Simulation summary

formula	space group	method	D(E_F) [per eV per atom]
Nb3As	P4_2/n, No. 86	r2SCAN meta-GGA	0.60
La3RhPd2InSn2	Amm2, No. 38	r2SCAN meta-GGA	0.65
YMg2Au2Zn2	R-3m, No. 166	r2SCAN meta-GGA	0.45
NaHg2F8	C2/m, No. 12	r2SCAN+rVV10	0.30
CaMnHf2N4	Cmcm, No. 63	r2SCAN meta-GGA	0.047
Au2In2Ga	P2_1/m, No. 11	r2SCAN meta-GGA	0.36
Y2NiGaGe5	Amm2, No. 38	r2SCAN meta-GGA	0.36
Ca2MgIr2	C2/c, No. 15	r2SCAN meta-GGA	0.48
LaCrB4	Pbam, No. 55	r2SCAN meta-GGA	0.051
MnIrPtGa	I-4m2	r2SCAN meta-GGA	0.20
HfZrPd4Zn2	P4/mmm, No. 123	r2SCAN meta-GGA	0.54
SrYMg2Au4	R-3m	r2SCAN meta-GGA	0.50
Ir3CuGa4	I4/mmm, No. 139	r2SCAN meta-GGA	0.20
SrYNi2Ge4	Amm2, No. 38	r2SCAN meta-GGA	0.37
YFeSn3	Cmmm, No. 65	r2SCAN meta-GGA	0.45
TbRhSb	Pnma, No. 62	r2SCAN meta-GGA	0.47
YSc2S	R3m, No. 160	r2SCAN meta-GGA	0.43
Sc2ZrPd3	P4/mmm, No. 123	r2SCAN meta-GGA	0.68
Y4SiAsTe2	P2/m, No. 10	r2SCAN+rVV10	0.27
La2Ag6Zn	P-3m1, No. 164	r2SCAN meta-GGA	0.62
YAl8	Pnma, No. 62	r2SCAN meta-GGA	0.37
ScZrPd2Sn2	R3m, No. 160	r2SCAN meta-GGA	0.47
Y6CO2N2	C2/m, No. 12	r2SCAN meta-GGA	0.25
YMn2Ge2	I4/mmm	r2SCAN meta-GGA	0.48
Ce3NdPm2N6	C2/m, No. 12	r2SCAN meta-GGA	0.52
LaRh2Al10	Cmcm, No. 63	r2SCAN meta-GGA	0.29
YMg2Au8	C2/m	r2SCAN meta-GGA	0.26
Cr3CoIr4	I4/mmm, No. 139	r2SCAN meta-GGA	0.72
NiRhGe2	Pmc2_1, No. 26	r2SCAN meta-GGA	0.36
ZnIn12Bi3	P4/mmm	r2SCAN meta-GGA	0.43
Ni3GaSn5	C2/m, No. 12	r2SCAN meta-GGA	0.28
Mn3Sn	Pmmn, No. 59	r2SCAN meta-GGA	0.70